Simulation summary

| crystal | symmetry | method | E_form [eV/atom] | measured |
|---|---|---|---|---|
| Sb2Se3 | P-3m1 | r2SCAN+rVV10 | -0.27 | Sb2Se3 (phase not stated): formation enthalpy -133 kJ/mol (298.15 K, derived from enthalpy of mixing at 935 K, liquid mixing calorimetry) |
| Sn7TiZn8Cu16S32 | Cm | r2SCANh | -0.65 | - |
| Al16Bi7AsSe32 | I4 | HSEsol | -0.83 | - |
| rubidium lead selenide Rb2Pb2Se3 | C2/c | r2SCAN | -0.96 | - |